Simulation summary

Formula & Space group & System & Functional & Remark & top zone-centre optical mode [1/cm] \\
\hline
Sb$_4$AlN$_5$ & R3m & on the lattice of In4AlN5 & DFT-PBEsol & without LO-TO splitting & 654 \\
Ag$_7$Sn & Fm$\bar{3}$m & +1.5% biaxial strain in the (111) plane & DFT-r2SCAN & without LO-TO splitting & 161 \\
LaNiSi2 & R-3m & - & DFT-HSE06 & without LO-TO splitting & 333 \\
Be$_3$CdTe$_4$ & P$\bar{4}$3m & - & PET-OMAD-S (machine-learned potential) & without LO-TO splitting & 473 \\
TaFe$_3$Ni$_2$ & Fmm2 & - & DFT-r2SCAN & without LO-TO splitting & 378 \\
NbW$_3$ & Immm & at 8 GPa & BLYP & without LO-TO splitting & 251 \\
rhombohedral LaGaO3 & R-3c & -2% uniaxial strain along [0001] & DFT-r2SCAN & without LO-TO splitting & 727 \\
Hg$_2$SnSiAs$_4$ & I$\bar{4}$ & +2% biaxial strain in the (001) plane, other dimensions held & SG4 & without LO-TO splitting & 344 \\
InGa$_2$Al$_3$As$_6$ & P3m1 & - & PET-OMat-S (machine-learned potential) & without LO-TO splitting & 360 \\
HfZnIn2 & P4/mmm & - & WC & without LO-TO splitting & 182 \\
monoclinic NiP$_2$ & - & - & PET-OMat-S (machine-learned potential) & without LO-TO splitting & 454 \\
ScIn2N3 & P-3m1 & -1.5% biaxial strain in the (0001) plane & DFT-PBEsol & without LO-TO splitting & 605 \\